Computed values

- Ir(111), with a quarter layer of O in fcc hollows (2×2), Cl atom (bonded to Hf, and to Ir of the surface; one of 2 alike) of intact adsorbed HfCl4, coverage 0.98 per nm²: PBEsol ΔSCF on r²SCAN+rVV10 geometries (remark: not checked against measurements) ΔE_B(Cl 2p3/2) relative to Hf-bonded Cl in HfCl4 gas with the surface's pre-adsorption work function added -2.02 eV
- bare, unpassivated (001) surface of the monoclinic polymorph of HfO2, Cl atom (in Cl3Ti; bonded to Ti) of reacted TiCl4 (split into Cl3Ti (on Hf and O) and Cl (on Hf)), surface coverage 0.95 nm⁻²: PBEsol ΔSCF on r²SCAN+rVV10 geometries (remark: not checked against measurements; the surface is metastable, as it has a lower form; other products may be lower) Cl 2p3/2 binding energy shift relative to Cl bonded to Ti in gas-phase TiCl4 -1.63 eV
- clean (001) face of TiSi2 in the C54 structure, Cl atom (bonded to Zr, and to Ti of the surface; Cl-Zr 2.77 Å, Cl-surface Ti 2.64 Å; one of 2 alike) of intact adsorbed ZrCl4, surface coverage 0.64 nm⁻²: RPBE ΔSCF on r²SCAN+rVV10 geometries (remark: not checked against measurements; the thin slab distorts; the surface is metastable, as it has a lower form; partly dissociated, with a bond stretched by over 18%) ΔE_B(Cl 2p3/2) relative to Zr-bonded Cl in ZrCl4 gas with the surface's pre-adsorption work function added -3.59 eV
- TiN(111), with a full layer of O in the places of the next N, and H on one O in three, Cl atom (bonded to B; accepting an H bond from O; one of 3 alike) of intact adsorbed BCl3, coverage 1.08 per nm²: RPBE ΔSCF on r²SCAN+rVV10 geometries (remark: not checked against measurements; an idealized termination) ΔE_B(Cl 2p3/2) relative to B-bonded Cl in BCl3 gas with the surface's pre-adsorption work function added -4.11 eV
- pristine Mo(110), Cl atom (bonded to Si, and to Mo of the surface) of intact adsorbed SiMe3Cl, surface coverage 0.89 nm⁻²: PBEsol ΔSCF on r²SCAN+rVV10 geometries (remark: not checked against measurements; at best metastable, as a reacted form is lower) core-level Cl 2p3/2 binding-energy shift (relative to Cl bonded to Si in gaseous SiMe3Cl, after adding the adsorbate-free surface's work function) -0.59 eV
- pristine Cu(111), Cl atom (in Cl5Si2; bonded to Si; Cl-Si 2.12 Å; one of 3 alike) of reacted Si2Cl6 (split into Cl5Si2 (on Cu) and Cl (on Cu)), surface coverage 1.14 nm⁻²: PBEsol ΔSCF on r²SCAN+rVV10 geometries (remark: not checked against measurements; other products may be lower) ΔE_B(Cl 2p3/2) relative to Si-bonded Cl in Si2Cl6 gas with the surface's pre-adsorption work function added -2.61 eV
- pristine RuAl(110), Cl atom (bonded to Ta, and to Ru of the surface; one of 4 alike) of intact adsorbed TaCl5, surface coverage 1.00 nm⁻²: RPBE ΔSCF on r²SCAN+rVV10 geometries (remark: not checked against measurements; at best metastable, as a reacted form is lower) Cl 2p3/2 binding energy plus the adsorbate-free surface's work function, minus the 2p3/2 binding energy of Cl bonded to Ta in gaseous TaCl5 at 2.32 Å from its heavy neighbor -2.06 eV
- α-cristobalite SiO2(101) with 4.9 single silanols per nm², Cl atom (in Cl3H2HfO2Y; bonded to Hf; accepting an H bond from O; one of 3 alike) of the adsorbed product of the step Y-O-H* + HfCl4 → Y-O-HfCl3* + HCl (earlier: YCp3 binds at O-H and loses Cp as CpH, then H2O replaces the grafted group's Cp with OH, releasing CpH (twice)), coverage 0.61 per nm²: HSE06 ΔSCF on r²SCAN+rVV10 geometries (remark: not checked against measurements; one OH had gained or lost an atom beforehand, which the equation doesn't show; the product may have lower forms) Cl 2p3/2 binding energy shift relative to Cl bonded to Hf in gas-phase HfCl4 -0.72 eV
- silicon (100) surface in the 2×1 reconstruction with one fluorine atom bonded to each dimer atom, Cl atom (bonded to Hf; one of 4 alike) of intact adsorbed HfCl4, surface coverage 0.85 nm⁻²: PBEsol ΔSCF on r²SCAN+rVV10 geometries (remark: not checked against measurements; at best metastable, as a reacted form is lower) Cl 2p3/2 binding energy shift relative to Cl bonded to Hf in gas-phase HfCl4 -1.15 eV
- pristine Ru(0001), Cl atom (bonded to 3 Ru of the surface; one of 3 alike) of reacted Si2Cl6 (split into ClSi (on Ru), 3 × Cl (on Ru) and Cl2Si (on Ru)), surface coverage 0.99 nm⁻²: RPBE ΔSCF on r²SCAN+rVV10 geometries (remark: not checked against measurements; other products may be lower) ΔE_B(Cl 2p3/2) relative to Si-bonded Cl in Si2Cl6 gas with the surface's pre-adsorption work function added -2.52 eV
- bare CoSi2(111) slab whose topmost trilayer is Si–Co–Si, Cl atom (in Cl3Ge; bonded to Ge; one of 2 alike) of reacted GeCl4 (split into Cl3Ge (on Co and Si) and Cl (on Co and Si)), surface coverage 0.91 nm⁻²: PBEsol ΔSCF on r²SCAN+rVV10 geometries (remark: not checked against measurements; other products may be lower) ΔE_B(Cl 2p3/2) relative to Ge-bonded Cl in GeCl4 gas with the surface's pre-adsorption work function added -2.77 eV
- a-Al2O3 with OH coverage of 7.2 nm⁻², Cl atom (bonded to B; accepting an H bond from O; one of 3 alike) of intact adsorbed BCl3, surface coverage 0.90 nm⁻²: HSE06 ΔSCF on r²SCAN+rVV10 geometries (remark: not checked against measurements; one small patch, and a learned potential made the glass; the surface is metastable, as it has a lower form; a bond of the surface opens) Cl 2p3/2 binding energy shift relative to Cl bonded to B in gas-phase BCl3 -2.71 eV